Computed values

The point defect Pd_Cu (next to 4 Al and 8 Cu) in tetragonal Al4 Cu5 (space group I4/mmm) (1 out of 15) was studied in r2SCAN, where its lattice constant a equals 7.883 Å, its lattice constant c equals 3.758 Å, its mean distance from the doped site to its 12 nearest neighbours equals 2.635 Å and its change in volume per atom equals 0.853 %. Within r2SCAN, cubic Cr4 Hf1 Nb1 (space group F-43m) is found to have a lattice constant a of 6.982 Å. The point defect Sr_Ba in monoclinic Ba1 Ge6 (space group P21/m) (1 out of 4) was studied in r2SCAN, where its lattice constant a equals 4.766 Å, its lattice constant b equals 12.45 Å, its lattice constant c equals 5.896 Å, its mean distance from the doped site to its 18 nearest neighbours equals 3.579 Å and its change in volume per atom equals -0.823 %. Within PBEsol, monoclinic Al1 In1 Sb2 (space group Cm) is found to have a lattice constant a of 6.342 Å, a lattice constant b of 5.688 Å, a lattice constant c of 6.265 Å, a density of 6.449 g/cm³, a mean distance to the nearest neighbour of 2.831 Å and a β of the conventional cell of 118.6 °. Within r2SCAN, Ni substituting for Pt (next to 6 Cu, 2 In and 4 Pt) in Pt3Cu2In (space group C2/m) (1 in 18) is found to have a lattice constant a of 4.062 Å, a lattice constant b of 12.11 Å, a lattice constant c of 7.123 Å, a mean distance from the doped site to its 12 nearest neighbours of 2.696 Å and a change in volume per atom of -0.811 %. Within r2SCAN, Al substituting for Mg (site 3 of 3) in Mg3Cd3S5Se (space group Pm) (1 in 6) is found to have a lattice constant a of 7.105 Å, a lattice constant b of 4.108 Å, a lattice constant c of 10.14 Å, a mean distance from the doped site to its 4 nearest neighbours of 2.322 Å and a change in volume per atom of 0.473 %. tetragonal Ca1 Cu2 S4 Si1 (space group I-42m) was studied in r2SCAN, where its lattice constant a equals 5.895 Å and its lattice constant c equals 9.000 Å. Within r2SCAN+D3(BJ), the point defect Se_S (site 5 of 8) in rhombohedral Nb2 S8 Ta1 W1 (space group R3m) (1 out of 24) is found to have a lattice constant a of 3.293 Å, a lattice constant c of 73.06 Å, a mean distance from the doped site to its 3 nearest neighbours of 2.583 Å and a change in volume per atom of 0.587 %. Within r2SCAN, triclinic Al3 B2 In1 P6 (space group P1) is found to have a lattice constant a of 3.657 Å, a lattice constant b of 6.182 Å and a lattice constant c of 9.783 Å. Within r2SCAN, the point defect As_Si (next to 4 Sn) in monoclinic Ge1 Si4 Sn5 (space group Cm) (1 out of 12) is found to have a lattice constant a of 7.398 Å, a lattice constant b of 21.32 Å, a lattice constant c of 4.281 Å, a mean distance from the doped site to its 4 nearest neighbours of 2.708 Å and a change in volume per atom of 1.353 %. Within r2SCAN+D3(BJ), monoclinic B1 F1 S1 (space group P21/m) is found to have a lattice constant a of 4.938 Å, a lattice constant b of 3.069 Å and a lattice constant c of 5.999 Å. Within PBEsol, orthorhombic C2 Ni1 Yb1 (space group Amm2) is found to have a lattice constant a of 3.493 Å, a lattice constant b of 4.483 Å and a lattice constant c of 5.911 Å. Within r2SCAN, the point defect Sn_P (site 1 of 2) in hexagonal calcium monophosphide (space group P-62m) (1 out of 18) is found to have a lattice constant a of 7.686 Å, a lattice constant c of 5.779 Å, a mean distance from the doped site to its nearest neighbour of 2.508 Å and a change in volume per atom of 2.249 %. Sb substituting for Mg in MgV2O4 (space group Imma) (1 in 4) was studied in r2SCAN, where its lattice constant a equals 5.900 Å, its lattice constant b equals 6.059 Å, its lattice constant c equals 8.630 Å, its mean distance from the doped site to its 6 nearest neighbours equals 2.225 Å and its change in volume per atom equals 5.022 %. orthorhombic As1 In2 P1 (space group I212121) was studied in r2SCAN, where its lattice constant a equals 6.011 Å, its lattice constant b equals 6.013 Å and its lattice constant c equals 23.98 Å. Within r2SCAN, rhombohedral Co1 Fe2 Ni2 (space group R-3m) is found to have a lattice constant a of 2.509 Å, a lattice constant c of 30.64 Å, a density of 8.586 g/cm³, a mean distance to the nearest neighbour of 2.485 Å and a shortest distance between two atoms of 2.478 Å.